Calculated properties

We ran ωB97M-V/SMD//B3LYP-D4 with 12 explicit outer waters on the [Cd(C2H4O7P2)(H2O)4]²⁻ anion in water (octahedral, singlet, ligand bound by 2 phosphoryl O, protonated at alcohol O; ligand, in any protonation state: 1-hydroxyethane-1,1-diphosphonate) and found that its total intrinsic atomic orbital (IAO) charge on the outer waters is -0.71 e.
When the etch step (*Si)2(*SiF)SnF + HF(g) → (*Si)2SnF2 + *SiHF (HF breaking the Sn-Si dimer bond; Sn in place of the reacting Si atom) on Si(100)-(2×1), with one F on each dimer atom (1.18 nm² cell) is calculated with rev-vdW-DF2//r²SCAN+rVV10 (remark: not checked against measurements), the energy of adsorption before reaction (negative = favourable) is -0.29 eV and the ΔE (separated reactants → product) is -0.52 eV.
We ran r²SCAN+rVV10 on the removal of one surface atom as Al(g) on I/Al(111) with 3.6 I atoms nm⁻² adsorbed on the originally clean surface (simulation cell with a 0.83 nm² cross-section parallel to the surface) (remark: not checked against measurements; an upper bound) and found that its E_removal (easiest site found, any ligands from the surface) is 4.06 eV.
When the reaction C2H2* → 2 CH* on Si-terminated C49-TiSi2(021) (axes a < c < b) is calculated with harmonic transition-state theory on RPBE//rev-vdW-DF2, the log10 of the forward rate constant in s⁻¹ at 200 °C is 5.6, the log10 of the forward rate constant in s⁻¹ at 300 °C is 7.0, the log10 of the forward rate constant in s⁻¹ at 400 °C is 7.9, the common logarithm of the rate constant of the back reaction in s⁻¹ per site, at 300 °C and unit coverages is 0.0 and the log10 of the reactive sticking probability at 300 °C is 0.0.
When gaseous SiHF2Br⁺ (doublet, cation of: bromodifluorosilane) is calculated with ωB97X-D3(BJ), the ZPE correction is 0.425 eV, the ω_min (harmonic) is 68 cm^-1 and the maximum harmonic vibrational wavenumber is 2409 cm^-1.
When H in an interstitial position in m-zirconium dioxide (in the lowest-energy configuration along its migration path) is calculated with DFT-PBEsol (remark: a rival form or path lies close; not checked against measurements), the lowest principal value of the force dipole tensor at defect charge q = +1, Fermi level at the top of the valence band (positive when it dilates the crystal) is -2.7 eV, the intermediate principal value of the elastic dipole tensor (positive = expansive) for charge state +1, Fermi level at the VBM is -0.2 eV and the largest elastic dipole eigenvalue at charge +1, Fermi energy at the valence-band maximum (positive if the lattice expands) is 4.3 eV.
When the reaction Ti(cyclo[CCHCHCHCH])* → Ti* + cyclo[CCHCHCHCH]* on Si-terminated TiSi(210) (axes b < c < a) is calculated with harmonic transition-state theory on optB88-vdW//rev-vdW-DF2 (remark: the same calculation in rev-vdW-DF2 missed its lab check on barriers), the log10 of the forward rate constant in s⁻¹ at 200 °C is -4.6, the log10 of the forward rate constant in s⁻¹ at 300 °C is -1.6, the log10 of the forward rate constant in s⁻¹ at 400 °C is 0.5 and the common logarithm of the rate constant of the back reaction in s⁻¹ per site, at 300 °C and unit coverages is 9.3.
We ran a mean-field microkinetic model on RPBE//rev-vdW-DF2 (worse than guessing on published processes) on thermal ALD of molybdenum films on Mo(110) from Mo(CO)6, with CH3OH as the second reactant (doses: 10 Pa for 2 s then 100 Pa for 10 s, with 5 s purges) (remark: this model missed its lab check; the model has no sink for the precursor's carbon, so any that stays limits growth; saturation is unsure, as dense layers rebuild the surface; unlimited, CVD-like growth from an endless supply of gas, with solid Mo2C favoured) and found that its net Mo GPC at 400 °C is 24000 atoms/nm².